Computed values

B3LYP gives BaSrAlTaO₆ [F4̄3m] (remark: doubtful: it includes the strain energy of another functional's geometry) an excess enthalpy over a mechanical mixture of Fm3̄m Sr₂AlTaO₆ and Fm3̄m Ba₂AlTaO₆ of 8.217 meV atom⁻¹.